Relaxed structures from a DFT study of the solute Co on the (111) surface of Cu (Fm-3m); unreconstructed, with the B step (close-packed, with a triangular microfacet), on the vicinal (332) surface with terraces 11.7 Å wide, one Co per 7.6 Å of step

They can include metastable forms, forms that only their symmetry keeps from distorting, and reference structures, such as a clean host or a free molecule. Many lattices were held, and may come from another functional.

A slab (1 Co and 80 Cu atoms, net moment 1.4 μB), relaxed in PBEsol with the first 39 atoms held:
81
Lattice="7.5721 0 0 0 11.8387 0 0 0 23.9" pbc="T T F"
Cu 1.262 7.534 5.503
Cu 3.786 7.534 5.503
Cu 6.31 7.534 5.503
Cu 0 9.686 5.884
Cu 2.524 9.686 5.884
Cu 5.048 9.686 5.884
Cu 1.262 0 6.264
Cu 3.786 0 6.264
Cu 6.31 0 6.264
Cu 0 2.152 6.645
Cu 2.524 2.152 6.645
Cu 5.048 2.152 6.645
Cu 1.262 4.305 7.025
Cu 3.786 4.305 7.025
Cu 6.31 4.305 7.025
Cu 0 6.457 7.406
Cu 2.524 6.457 7.406
Cu 5.048 6.457 7.406
Cu 1.262 8.61 7.786
Cu 3.786 8.61 7.786
Cu 6.31 8.61 7.786
Cu 0 10.762 8.167
Cu 2.524 10.762 8.167
Cu 5.048 10.762 8.167
Cu 1.262 1.076 8.547
Cu 3.786 1.076 8.547
Cu 6.31 1.076 8.547
Cu 0 3.229 8.928
Cu 2.524 3.229 8.928
Cu 5.048 3.229 8.928
Cu 1.262 5.381 9.308
Cu 3.786 5.381 9.308
Cu 6.31 5.381 9.308
Cu 0 7.534 9.689
Cu 2.524 7.534 9.689
Cu 5.048 7.534 9.689
Cu 1.262 9.686 10.069
Cu 3.786 9.686 10.069
Cu 6.31 9.686 10.069
Cu 0 0.002 10.429
Cu 2.527 0 10.433
Cu 5.045 0 10.433
Cu 1.262 2.155 10.808
Cu 3.786 2.158 10.808
Cu 6.31 2.155 10.808
Cu 0 4.316 11.187
Cu 2.523 4.317 11.187
Cu 5.049 4.317 11.187
Cu 1.262 6.455 11.587
Cu 3.786 6.458 11.585
Cu 6.31 6.455 11.587
Cu 0 8.599 11.961
Cu 2.522 8.596 11.967
Cu 5.05 8.596 11.967
Cu 1.263 10.759 12.317
Cu 3.786 10.751 12.33
Cu 6.309 10.759 12.317
Cu 0 1.074 12.694
Cu 2.523 1.071 12.694
Cu 5.05 1.071 12.694
Cu 1.263 3.248 13.052
Cu 3.786 3.242 13.053
Cu 6.309 3.248 13.052
Cu 2.526 5.45 13.511
Cu 5.046 5.45 13.511
Cu 0 5.451 13.513
Cu 1.253 7.578 13.897
Cu 3.786 7.574 13.886
Cu 6.319 7.578 13.897
Co 0 9.723 14.137
Cu 2.509 9.702 14.228
Cu 5.063 9.702 14.228
Cu 1.257 11.819 14.585
Cu 3.786 11.826 14.586
Cu 6.315 11.819 14.585
Cu 0 2.118 14.942
Cu 2.525 2.121 14.94
Cu 5.047 2.121 14.94
Cu 1.264 4.237 15.243
Cu 3.786 4.24 15.247
Cu 6.308 4.237 15.243

A slab (1 Co and 80 Cu atoms, net moment 1.1 μB), relaxed in PBEsol with the first 39 atoms held:
81
Lattice="7.5721 0 0 0 11.8387 0 0 0 23.9" pbc="T T F"
Cu 1.262 7.534 5.503
Cu 3.786 7.534 5.503
Cu 6.31 7.534 5.503
Cu 0 9.686 5.884
Cu 2.524 9.686 5.884
Cu 5.048 9.686 5.884
Cu 1.262 0 6.264
Cu 3.786 0 6.264
Cu 6.31 0 6.264
Cu 0 2.152 6.645
Cu 2.524 2.152 6.645
Cu 5.048 2.152 6.645
Cu 1.262 4.305 7.025
Cu 3.786 4.305 7.025
Cu 6.31 4.305 7.025
Cu 0 6.457 7.406
Cu 2.524 6.457 7.406
Cu 5.048 6.457 7.406
Cu 1.262 8.61 7.786
Cu 3.786 8.61 7.786
Cu 6.31 8.61 7.786
Cu 0 10.762 8.167
Cu 2.524 10.762 8.167
Cu 5.048 10.762 8.167
Cu 1.262 1.076 8.547
Cu 3.786 1.076 8.547
Cu 6.31 1.076 8.547
Cu 0 3.229 8.928
Cu 2.524 3.229 8.928
Cu 5.048 3.229 8.928
Cu 1.262 5.381 9.308
Cu 3.786 5.381 9.308
Cu 6.31 5.381 9.308
Cu 0 7.534 9.689
Cu 2.524 7.534 9.689
Cu 5.048 7.534 9.689
Cu 1.262 9.686 10.069
Cu 3.786 9.686 10.069
Cu 6.31 9.686 10.069
Cu 0 11.836 10.437
Cu 2.523 11.837 10.438
Cu 5.049 11.837 10.438
Cu 1.263 2.154 10.804
Cu 3.786 2.16 10.806
Cu 6.309 2.154 10.804
Cu 0 4.312 11.183
Cu 2.523 4.317 11.182
Cu 5.049 4.317 11.182
Cu 1.259 6.454 11.58
Cu 3.786 6.451 11.585
Cu 6.314 6.454 11.58
Cu 0 8.593 11.971
Cu 2.519 8.586 11.971
Cu 5.053 8.586 11.971
Cu 3.786 10.747 12.331
Cu 1.263 10.753 12.33
Cu 6.309 10.753 12.33
Cu 0 1.078 12.693
Cu 2.527 1.079 12.694
Cu 5.045 1.079 12.694
Cu 1.261 3.25 13.051
Cu 6.312 3.25 13.051
Cu 3.786 3.258 13.052
Co 0 5.413 13.444
Cu 2.512 5.441 13.497
Cu 5.06 5.441 13.497
Cu 1.246 7.52 13.899
Cu 3.786 7.548 13.888
Cu 6.326 7.52 13.899
Cu 0 9.682 14.221
Cu 2.521 9.687 14.222
Cu 5.051 9.687 14.222
Cu 3.786 0.001 14.584
Cu 1.262 11.834 14.577
Cu 6.31 11.834 14.577
Cu 0 2.137 14.942
Cu 2.52 2.149 14.939
Cu 5.052 2.149 14.939
Cu 1.24 4.294 15.228
Cu 3.786 4.259 15.239
Cu 6.332 4.294 15.228

A slab (1 Co and 80 Cu atoms, net moment 1.6 μB), relaxed in PBEsol with the first 39 atoms held:
81
Lattice="7.5721 0 0 0 11.8387 0 0 0 23.9" pbc="T T F"
Cu 1.262 7.534 5.503
Cu 3.786 7.534 5.503
Cu 6.31 7.534 5.503
Cu 0 9.686 5.884
Cu 2.524 9.686 5.884
Cu 5.048 9.686 5.884
Cu 1.262 0 6.264
Cu 3.786 0 6.264
Cu 6.31 0 6.264
Cu 0 2.152 6.645
Cu 2.524 2.152 6.645
Cu 5.048 2.152 6.645
Cu 1.262 4.305 7.025
Cu 3.786 4.305 7.025
Cu 6.31 4.305 7.025
Cu 0 6.457 7.406
Cu 2.524 6.457 7.406
Cu 5.048 6.457 7.406
Cu 1.262 8.61 7.786
Cu 3.786 8.61 7.786
Cu 6.31 8.61 7.786
Cu 0 10.762 8.167
Cu 2.524 10.762 8.167
Cu 5.048 10.762 8.167
Cu 1.262 1.076 8.547
Cu 3.786 1.076 8.547
Cu 6.31 1.076 8.547
Cu 0 3.229 8.928
Cu 2.524 3.229 8.928
Cu 5.048 3.229 8.928
Cu 1.262 5.381 9.308
Cu 3.786 5.381 9.308
Cu 6.31 5.381 9.308
Cu 0 7.534 9.689
Cu 2.524 7.534 9.689
Cu 5.048 7.534 9.689
Cu 1.262 9.686 10.069
Cu 3.786 9.686 10.069
Cu 6.31 9.686 10.069
Cu 5.048 0.001 10.436
Cu 0 11.836 10.434
Cu 2.524 11.836 10.434
Cu 1.262 2.154 10.802
Cu 3.785 2.157 10.808
Cu 6.311 2.157 10.808
Cu 2.525 4.317 11.183
Cu 5.048 4.316 11.189
Cu 7.571 4.317 11.183
Cu 1.262 6.453 11.583
Cu 3.788 6.454 11.585
Cu 6.308 6.454 11.585
Cu 0 8.595 11.962
Cu 2.524 8.595 11.962
Cu 5.048 8.596 11.964
Cu 1.262 10.754 12.326
Cu 3.787 10.755 12.326
Cu 6.309 10.755 12.326
Cu -0.001 1.074 12.69
Cu 2.525 1.074 12.69
Cu 5.048 1.082 12.697
Cu 1.262 3.242 13.039
Cu 3.785 3.252 13.057
Cu 6.311 3.252 13.057
Cu 0.005 5.444 13.512
Cu 2.519 5.444 13.512
Cu 5.048 5.445 13.519
Cu 1.262 7.57 13.883
Cu 3.784 7.566 13.879
Cu 6.312 7.566 13.879
Cu -0.001 9.705 14.222
Cu 2.525 9.705 14.222
Cu 5.048 9.698 14.222
Cu 1.262 11.835 14.582
Cu 3.789 11.834 14.58
Cu 6.307 11.834 14.58
Cu 0.003 2.124 14.942
Cu 2.521 2.124 14.942
Cu 5.048 2.132 14.947
Co 1.262 4.203 15.186
Cu 3.771 4.242 15.256
Cu 6.325 4.242 15.256

A slab (1 Co and 81 Cu atoms, net moment 1.9 μB), relaxed in PBEsol with the first 39 atoms held:
82
Lattice="7.5721 0 0 0 11.8387 0 0 0 23.9" pbc="T T F"
Cu 1.262 7.534 5.503
Cu 3.786 7.534 5.503
Cu 6.31 7.534 5.503
Cu 0 9.686 5.884
Cu 2.524 9.686 5.884
Cu 5.048 9.686 5.884
Cu 1.262 0 6.264
Cu 3.786 0 6.264
Cu 6.31 0 6.264
Cu 0 2.152 6.645
Cu 2.524 2.152 6.645
Cu 5.048 2.152 6.645
Cu 1.262 4.305 7.025
Cu 3.786 4.305 7.025
Cu 6.31 4.305 7.025
Cu 0 6.457 7.406
Cu 2.524 6.457 7.406
Cu 5.048 6.457 7.406
Cu 1.262 8.61 7.786
Cu 3.786 8.61 7.786
Cu 6.31 8.61 7.786
Cu 0 10.762 8.167
Cu 2.524 10.762 8.167
Cu 5.048 10.762 8.167
Cu 1.262 1.076 8.547
Cu 3.786 1.076 8.547
Cu 6.31 1.076 8.547
Cu 0 3.229 8.928
Cu 2.524 3.229 8.928
Cu 5.048 3.229 8.928
Cu 1.262 5.381 9.308
Cu 3.786 5.381 9.308
Cu 6.31 5.381 9.308
Cu 0 7.534 9.689
Cu 2.524 7.534 9.689
Cu 5.048 7.534 9.689
Cu 1.262 9.686 10.069
Cu 3.786 9.686 10.069
Cu 6.31 9.686 10.069
Cu 2.524 11.834 10.441
Cu 5.049 11.834 10.441
Cu 7.571 11.834 10.441
Cu 1.261 2.149 10.804
Cu 3.787 2.149 10.804
Cu 6.31 2.159 10.814
Cu 0 4.318 11.194
Cu 2.524 4.304 11.174
Cu 5.048 4.318 11.194
Cu 1.254 6.462 11.57
Cu 3.794 6.462 11.57
Cu 6.31 6.457 11.596
Cu 0 8.601 11.965
Cu 2.524 8.598 11.959
Cu 5.048 8.601 11.965
Cu 1.265 10.749 12.337
Cu 3.783 10.749 12.337
Cu 6.31 10.755 12.333
Cu 2.524 1.072 12.698
Cu 5.049 1.076 12.697
Cu 7.571 1.076 12.697
Cu 1.256 3.234 13.054
Cu 3.792 3.234 13.054
Cu 6.31 3.259 13.067
Cu 2.524 5.391 13.4
Cu 0 5.454 13.528
Cu 5.048 5.454 13.528
Cu 1.253 7.581 13.895
Cu 3.795 7.581 13.895
Cu 6.31 7.583 13.883
Cu 0 9.714 14.236
Cu 5.048 9.714 14.236
Cu 2.524 9.698 14.257
Cu 1.263 0.005 14.588
Cu 3.785 0.005 14.588
Cu 6.31 0.003 14.587
Cu 0.003 2.139 14.945
Cu 2.524 2.137 14.947
Cu 5.045 2.139 14.945
Cu 6.31 4.244 15.271
Cu 1.271 4.265 15.282
Cu 3.778 4.265 15.282
Co 2.524 6.337 15.513

A slab (1 Co and 81 Cu atoms, net moment 2.1 μB), relaxed in PBEsol with the first 39 atoms held:
82
Lattice="7.5721 0 0 0 11.8387 0 0 0 23.9" pbc="T T F"
Cu 1.262 7.534 5.503
Cu 3.786 7.534 5.503
Cu 6.31 7.534 5.503
Cu 0 9.686 5.884
Cu 2.524 9.686 5.884
Cu 5.048 9.686 5.884
Cu 1.262 0 6.264
Cu 3.786 0 6.264
Cu 6.31 0 6.264
Cu 0 2.152 6.645
Cu 2.524 2.152 6.645
Cu 5.048 2.152 6.645
Cu 1.262 4.305 7.025
Cu 3.786 4.305 7.025
Cu 6.31 4.305 7.025
Cu 0 6.457 7.406
Cu 2.524 6.457 7.406
Cu 5.048 6.457 7.406
Cu 1.262 8.61 7.786
Cu 3.786 8.61 7.786
Cu 6.31 8.61 7.786
Cu 0 10.762 8.167
Cu 2.524 10.762 8.167
Cu 5.048 10.762 8.167
Cu 1.262 1.076 8.547
Cu 3.786 1.076 8.547
Cu 6.31 1.076 8.547
Cu 0 3.229 8.928
Cu 2.524 3.229 8.928
Cu 5.048 3.229 8.928
Cu 1.262 5.381 9.308
Cu 3.786 5.381 9.308
Cu 6.31 5.381 9.308
Cu 0 7.534 9.689
Cu 2.524 7.534 9.689
Cu 5.048 7.534 9.689
Cu 1.262 9.686 10.069
Cu 3.786 9.686 10.069
Cu 6.31 9.686 10.069
Cu 2.526 0.003 10.429
Cu 5.048 0 10.442
Cu 7.57 0.003 10.429
Cu 1.262 2.155 10.806
Cu 3.789 2.151 10.813
Cu 6.308 2.151 10.813
Cu 0.001 4.313 11.188
Cu 2.523 4.313 11.188
Cu 5.048 4.312 11.183
Cu 1.262 6.458 11.597
Cu 3.786 6.451 11.581
Cu 6.311 6.451 11.581
Cu 0.003 8.593 11.965
Cu 2.521 8.593 11.965
Cu 5.048 8.597 11.97
Cu 1.262 10.759 12.306
Cu 3.784 10.758 12.327
Cu 6.312 10.758 12.327
Cu 2.526 1.07 12.695
Cu 5.048 1.06 12.723
Cu 7.57 1.07 12.695
Cu 1.262 3.239 13.054
Cu 3.788 3.243 13.052
Cu 6.308 3.243 13.052
Cu 0.003 5.442 13.505
Cu 2.521 5.442 13.505
Cu 5.048 5.435 13.498
Cu 3.79 7.547 13.876
Cu 6.306 7.547 13.876
Cu 1.262 7.573 13.937
Cu 2.568 9.681 14.207
Cu 5.048 9.695 14.223
Cu 7.529 9.681 14.207
Cu 1.262 0.043 14.592
Cu 3.776 11.823 14.628
Cu 6.32 11.823 14.628
Cu 2.529 2.141 14.944
Cu 7.567 2.141 14.944
Cu 5.048 2.124 14.951
Cu 3.789 4.246 15.245
Cu 6.307 4.246 15.245
Cu 1.262 4.251 15.249
Co 1.262 10.09 16.07

A slab (1 Co and 81 Cu atoms, net moment 2.1 μB), relaxed in PBEsol with the first 39 atoms held:
82
Lattice="7.5721 0 0 0 11.8387 0 0 0 23.9" pbc="T T F"
Cu 1.262 7.534 5.503
Cu 3.786 7.534 5.503
Cu 6.31 7.534 5.503
Cu 0 9.686 5.884
Cu 2.524 9.686 5.884
Cu 5.048 9.686 5.884
Cu 1.262 0 6.264
Cu 3.786 0 6.264
Cu 6.31 0 6.264
Cu 0 2.152 6.645
Cu 2.524 2.152 6.645
Cu 5.048 2.152 6.645
Cu 1.262 4.305 7.025
Cu 3.786 4.305 7.025
Cu 6.31 4.305 7.025
Cu 0 6.457 7.406
Cu 2.524 6.457 7.406
Cu 5.048 6.457 7.406
Cu 1.262 8.61 7.786
Cu 3.786 8.61 7.786
Cu 6.31 8.61 7.786
Cu 0 10.762 8.167
Cu 2.524 10.762 8.167
Cu 5.048 10.762 8.167
Cu 1.262 1.076 8.547
Cu 3.786 1.076 8.547
Cu 6.31 1.076 8.547
Cu 0 3.229 8.928
Cu 2.524 3.229 8.928
Cu 5.048 3.229 8.928
Cu 1.262 5.381 9.308
Cu 3.786 5.381 9.308
Cu 6.31 5.381 9.308
Cu 0 7.534 9.689
Cu 2.524 7.534 9.689
Cu 5.048 7.534 9.689
Cu 1.262 9.686 10.069
Cu 3.786 9.686 10.069
Cu 6.31 9.686 10.069
Cu 0 0.002 10.427
Cu 2.528 11.836 10.435
Cu 5.044 11.836 10.435
Cu 1.263 2.156 10.803
Cu 3.786 2.156 10.806
Cu 6.309 2.156 10.803
Cu 0 4.309 11.189
Cu 2.523 4.313 11.19
Cu 5.049 4.313 11.19
Cu 1.263 6.449 11.582
Cu 6.309 6.449 11.582
Cu 3.786 6.454 11.585
Cu 0 8.593 11.954
Cu 2.522 8.6 11.974
Cu 5.05 8.6 11.974
Cu 1.264 10.757 12.315
Cu 6.308 10.757 12.315
Cu 3.786 10.747 12.352
Cu 0 1.075 12.684
Cu 2.525 1.075 12.689
Cu 5.047 1.075 12.689
Cu 1.258 3.233 13.06
Cu 3.786 3.248 13.054
Cu 6.314 3.233 13.06
Cu 0 5.43 13.502
Cu 2.524 5.437 13.507
Cu 5.048 5.437 13.507
Cu 1.265 7.546 13.874
Cu 6.307 7.546 13.874
Cu 3.786 7.565 13.882
Cu 0 9.654 14.192
Cu 2.511 9.697 14.263
Cu 5.061 9.697 14.263
Cu 1.301 0.019 14.58
Cu 3.786 0.002 14.589
Cu 6.271 0.019 14.58
Cu 2.53 2.139 14.946
Cu 5.042 2.139 14.946
Cu 0 2.101 14.983
Cu 1.259 4.238 15.25
Cu 6.313 4.238 15.25
Cu 3.786 4.249 15.252
Co 0 10.81 16.194
